Computed values

Ga6TeSe5, sheet by PBE => formation energy -0.54 eV/atom
tin(II) sulfate (Pnma, orthorhombic) by LDA (remark: doubtful: it includes the strain energy of another functional's geometry) => formation energy -1.69 eV/atom; vs experiment: formation enthalpy -887 kJ/mol
Ni-Cu-Al compound NiCuAl2 (P4/mmm, tetragonal) by PBEsol => formation energy -0.46 eV/atom
ordered Ge0.5SiSn0.5C (Cm, monoclinic) by PBE => formation energy 0.36 eV/atom
Ta2WSi6 (C222) by PBE (remark: doubtful: it includes the strain energy of another functional's geometry) => formation energy -0.40 eV/atom
germanium(IV) sulfide (Fdd2, orthorhombic) by PBEsol => formation energy -0.35 eV/atom; vs experiment: GeS2 (phase not stated): formation enthalpy -125.4 kJ/mol (298 K)
ordered Cd0.5Hg0.5I2 (P-4m2, tetragonal) by MACE-MPA-0+D3(BJ) (machine-learned potential) => formation energy -0.74 eV/atom
PbSb2O6-type calcium metaantimonate by PBEsol+D3(BJ) (remark: doubtful: it includes the strain energy of another functional's geometry) => formation energy -2.06 eV/atom
Ir-Cu-Al compound IrCuAl2 (P63mc, hexagonal) by PET-OMat-S (machine-learned potential) => formation energy -0.53 eV/atom
HfZrTa2Nb2V2C8 (R3m) by r²SCAN (remark: doubtful: it includes the strain energy of another functional's geometry) => formation energy -0.72 eV/atom
ordered W0.5Mo0.5Se0.5Te1.5 (P3m1, trigonal) by LDA (remark: doubtful: it includes the strain energy of another functional's geometry) => formation energy -0.27 eV/atom
CsBiMo2O8 (P-3m1) by r²SCAN => formation energy -2.07 eV/atom
yttrium scandium aluminum oxide Y2ScAlO6 (R-3, rhombohedral) by vdW-DF-C09 => formation energy -3.73 eV/atom
tetragonal YBa2Cu3O6 (P4/mmm) by r²SCAN => formation energy -2.12 eV/atom
lanthanum yttrium chloride LaYCl6 (P-6, hexagonal) by WC (remark: doubtful: it includes the strain energy of another functional's geometry) => formation energy -2.41 eV/atom
ordered CdTe0.75S0.25 (P-43m, cubic) by SevenNet-l3i5 (machine-learned potential) => formation energy -0.49 eV/atom
Hf-Rh compound HfRh3 (Pm-3m, cubic) by PBE => formation energy -0.75 eV/atom
ordered Ga0.5In0.5P (Pm, monoclinic) by MACE-MPA-0 (machine-learned potential) => formation energy -0.31 eV/atom
ordered Hf0.25Zr0.5Ti0.25N (P2/m, monoclinic) by r2SCAN+SOC (remark: doubtful: it includes the strain energy of another functional's geometry) => formation energy -1.90 eV/atom
thortveitite (Sc2Si2O7) (C2/m) by LDA => formation energy -3.50 eV/atom
ordered LiBa0.5Ca0.5H3 (Fm-3m, cubic) by PBEsol => formation energy -0.53 eV/atom
copper indium hafnium oxide CuInHfO4 (Imma, orthorhombic) by vdW-DF-cx (remark: doubtful: it includes the strain energy of another functional's geometry) => formation energy -2.12 eV/atom
Sr-Ag-Au compound SrAg4Au (P-6m2, hexagonal) by PBEsol => formation energy -0.27 eV/atom
Mg4AsBrCl4 (Amm2, orthorhombic) by PBEsol => formation energy -1.42 eV/atom